DFT results

MnAlSi (space group I4mm), holes
functional: HSE06 + SOC
900 K Seebeck coefficient when doped to 1e+18 carriers per cubic centimeter: 804 uV/K
900 K Seebeck coefficient when doped to 1e+19 carriers per cubic centimeter: 606 uV/K
900 K Seebeck coefficient when doped to 1e+20 carriers per cubic centimeter: 409 uV/K
900 K Seebeck coefficient when doped to 1e+21 carriers per cubic centimeter: 222 uV/K